DFT results

According to PBEsol on r²SCAN geometries, an In(Ta) center in TaC in Fm-3m (element-rich limits at μ_i = μ_i(pure element) or where a vacancy formation energy reaches zero, other compounds neglected) (remark: not checked against measurements) has a solution energy (Ta-rich, In from bulk In) of 4.35 eV and a solution energy (C-rich, In from bulk In) of 3.92 eV.
At the PBEsol on r²SCAN geometries level, a Si(Ti) center in TiTaN2 in I41/amd (ordered alloy) (remark: not checked against measurements) shows a solution energy (against bulk Si and bulk Ti) of 3.45 eV.
At the optB86b-vdW on r²SCAN geometries level, a Sb(i) center in WSi2 in I4/mmm (remark: not checked against measurements; may not be converged with the cell's size; it pushes an atom of Si off its site) shows a solution energy (against bulk Sb) of 8.45 eV.
According to DFT-r2SCAN, a Mn(N) center in TaN in P-62m (remark: not checked against measurements; may not be converged with the cell's size) has a solution energy (against bulk Mn and N2) of 7.41 eV.
According to DFT-r2SCAN, interstitial Pd in amorphous Ru50Zr50 (initially placed in the largest voids and relaxed, averaged over sites) (remark: not checked against measurements; a learned potential made the glass) has a solution energy (against bulk Pd) of -0.62 eV and a solution energy at the easiest hop's saddle (against bulk Pd) of 0.48 eV.
According to RPBE on r²SCAN geometries, a Mg(W) center in W2C in P-31m (remark: not checked against measurements) has a solution energy (against bulk Mg and bulk W) of 0.20 eV.
According to DFT-r2SCAN, an O(i) center in TiC in Fm-3m (most stable configuration, O on the site of a displaced C atom, 6 Ti and 1 C neighboring O, host C left off lattice positions, O from H2O with H2 evolution) (remark: not checked against measurements) has a solution energy (without zero-point energy) of 1.34 eV and a solution energy (with zero-point energy) of 1.11 eV.
At the optB86b-vdW on r²SCAN geometries level, a Cd(Al) center in CuAl2 in I4/mcm (remark: not checked against measurements) shows a solution energy (against bulk Cd and bulk Al) of 0.70 eV.
According to DD-PBE0 on r²SCAN geometries, interstitial Ni in amorphous GeSe (defect charge +1, E_F at mid-gap, mean over cells (lowest-energy site in each)) (remark: not checked against measurements; a learned potential made the glass; charge or spin leaves the guest in some cells) has a solution energy (against a free Ni atom) of -4.33 eV.
At the optB86b-vdW on r²SCAN geometries level, an Os(Ti) center in TiSi2 in Fddd (remark: not checked against measurements) shows a solution energy (against bulk Os and bulk Ti) of 0.83 eV.
According to optB86b-vdW on r²SCAN geometries, Zr on Ir's site in IrSi in Pnma (remark: not checked against measurements; may not be converged with the cell's size) has a solution energy (against bulk Zr and bulk Ir) of 0.30 eV.
According to RPBE on rescaled r²SCAN geometries, H at a vacancy trap on the N sublattice of Ta4N5 in I4/m (energetically preferred N site, H adjacent to 5 Ta, includes forming the vacancy, H2 gas as the hydrogen source, removed atom going to pure nitrogen) (remark: not checked against measurements) has a solution energy (without zero-point energy) of 2.18 eV and a solution energy (with zero-point energy from r2SCAN) of 2.21 eV.
According to PBEsol on r²SCAN geometries, a Mg(Rh) center in RhSi in Pnma (element-rich limits at μ_i = μ_i(pure element) or where a vacancy formation energy reaches zero, other compounds neglected) (remark: not checked against measurements) has a solution energy (Rh-rich, Mg from bulk Mg) of 2.11 eV and a solution energy (Si-rich, Mg from bulk Mg) of 0.34 eV.
At the PBEsol on rescaled r²SCAN geometries level, S at a vacancy trap on the Si sublattice of TiSi in Pnma (S with 7 Ti and 2 Si neighbors, incl. vacancy formation, μ_S from H2S with H2 released, μ_Si from pure Si) (remark: not checked against measurements) shows a solution energy (without zero-point energy) of 0.37 eV and a solution energy (with zero-point energy from r2SCAN) of 0.29 eV.
At the RPBE on r²SCAN geometries level, a Pd(Si) center in NiSi2 in Fm-3m (remark: not checked against measurements; may not be converged with the cell's size) shows a solution energy (against bulk Pd and bulk Si) of -0.75 eV.
At the PBEsol on r²SCAN geometries level, Os on W's site in WC in P-6m2 (remark: not checked against measurements) shows a solution energy (against bulk Os and bulk W) of 1.05 eV.